Computed values

Formula & Space group & experimental value & Theory & Result \\
\hline
Ga$_{2}$InAs$_{2}$Sb & #8 & - & PBE & density ρ 5.260 g/cm^3; average distance from each atom to its closest neighbor 2.553 angstrom; unit-cell edge length a 14.14 angstrom; unit-cell parameter b 4.277 angstrom; unit cell dimension c 6.065 angstrom; angle between the a and c axes of the conventional cell 115.1 deg \\
Hg$_{2}$Cd$_{3}$S$_{4}$Se & #160 & - & PBEsol & density ρ 6.093 g/cm^3; average distance from each atom to its closest neighbor 2.546 angstrom; unit-cell edge length a 4.178 angstrom; unit cell dimension c 51.15 angstrom; average distance from the Cd site to its 4 nearest neighbors 2.547 angstrom \\
CoNi3Si4 & Pm & - & PBEsol & density ρ 6.151 g/cm^3; average distance from each atom to its closest neighbor 2.257 angstrom; unit-cell edge length a 5.139 angstrom; unit-cell parameter b 3.241 angstrom; unit cell dimension c 5.629 angstrom; angle between the a and c axes of the conventional cell 90.13 deg \\
Cu$_{2}$InAlO$_{5}$ (copper indium aluminum oxide) & #194 & - & r2SCAN & density ρ 5.735 g/cm^3; average distance from each atom to its closest neighbor 1.923 angstrom; unit-cell edge length a 3.313 angstrom; unit cell dimension c 21.25 angstrom; average distance from the Cu site to its 4 nearest neighbors 1.963 angstrom \\
NbSn3S7Se & P3m1 & - & PBE+D3(BJ) & density ρ 4.919 g/cm^3; average distance from each atom to its closest neighbor 2.590 angstrom; unit-cell edge length a 3.530 angstrom; unit cell dimension c 23.54 angstrom; average distance from the Sn site to its 6 nearest neighbors 2.622 angstrom \\
α-cesium lead tribromide & - & a = 5.874 Å (cubic perovskite); CsPbBr3 (orthorhombic, Pnma): density 4.86 g/cm³ & PBEsol & density ρ 4.731 g/cm^3; average distance from each atom to its closest neighbor 3.185 angstrom; unit-cell edge length a 5.882 angstrom; closest interatomic contact involving lead 2.941 angstrom \\
Mo$_{6}$LaSe$_{8}$ (molybdenum lanthanum selenide) & #148 & a = 9.52, c = 12 Å (rhombohedral, hexagonal axes) & PBE & density ρ 6.984 g/cm^3; average distance from each atom to its closest neighbor 2.580 angstrom; unit-cell edge length a 9.570 angstrom; unit cell dimension c 12.11 angstrom; average distance from the La site to its 2 nearest neighbors 2.939 angstrom \\
AuHg$_{3}$ intermetallic & #223 & - & r2SCAN & density ρ 14.99 g/cm^3; average distance from each atom to its closest neighbor 2.890 angstrom; unit-cell edge length a 5.615 angstrom; average distance from the Hg site to its 14 nearest neighbors 3.263 angstrom \\
cubic perovskite potassium bismuthate & #221 & a = 4.229 Å (cubic perovskite, high-pressure synthesised) & PBEsol & density ρ 6.544 g/cm^3; average distance from each atom to its closest neighbor 2.285 angstrom; unit-cell edge length a 4.220 angstrom; average distance from the K site to its 12 nearest neighbors 2.984 angstrom \\
rock-salt zirconium monocarbide & - & density 6.6 g/cm³ (cubic, 293 K), a = 4.683 Å (NaCl type, 296 K) & r2SCAN & density ρ 6.550 g/cm^3; average distance from each atom to its closest neighbor 2.356 angstrom; unit-cell edge length a 4.713 angstrom; average distance from the Zr site to its 6 nearest neighbors 2.356 angstrom \\
ZrPtP$_{2}$Cl$_{2}$ & #10 & - & PBE & density ρ 5.509 g/cm^3; average distance from each atom to its closest neighbor 2.401 angstrom; unit-cell edge length a 6.004 angstrom; unit-cell parameter b 3.908 angstrom; unit cell dimension c 6.164 angstrom; angle between the a and c axes of the conventional cell 119.1 deg \\
NbW intermetallic & #221 & - & PBE & density ρ 13.56 g/cm^3; average distance from each atom to its closest neighbor 2.802 angstrom; unit-cell edge length a 3.236 angstrom; average distance from the W site to its 14 nearest neighbors 2.988 angstrom \\
Pb$_{2}$LaTaO$_{6}$ (lead lanthanum tantalum oxide) & #12 & - & PBEsol & density ρ 9.035 g/cm^3; average distance from each atom to its closest neighbor 2.128 angstrom; unit-cell edge length a 10.04 angstrom; unit-cell parameter b 5.892 angstrom; unit cell dimension c 6.189 angstrom; angle between the a and c axes of the conventional cell 123.5 deg \\
Cu$_{2}$ScGaO$_{4}$ (copper scandium gallium oxide) & #44 & - & r2SCAN & density ρ 5.326 g/cm^3; average distance from each atom to its closest neighbor 1.891 angstrom; unit-cell edge length a 3.103 angstrom; unit-cell parameter b 22.86 angstrom; unit cell dimension c 5.377 angstrom; average distance from the Sc site to its 6 nearest neighbors 2.108 angstrom \\
Ga$_{3}$AlN$_{2}$Sb$_{2}$ & #25 & - & PBEsol & density ρ 5.734 g/cm^3; average distance from each atom to its closest neighbor 2.149 angstrom; unit-cell edge length a 3.275 angstrom; unit-cell parameter b 3.947 angstrom; unit cell dimension c 11.38 angstrom; average distance from the N site to its 4 nearest neighbors 2.016 angstrom \\
Heusler MnCo$_{2}$Ga & #225 & a = 5.77 Å (L21, 298 K) & PBE & density ρ 8.626 g/cm^3; average distance from each atom to its closest neighbor 2.475 angstrom; unit-cell edge length a 5.716 angstrom; average distance from the Ga site to its 8 nearest neighbors 2.475 angstrom \\